Calculated properties

DFT-r2SCAN run on AgF4OV in No. 14 finished: energy above hull (E_hull) = 0.0 meV atom⁻¹, cohesive energy per atom = 4.45 eV per atom, density ρ = 4.56 g/cm³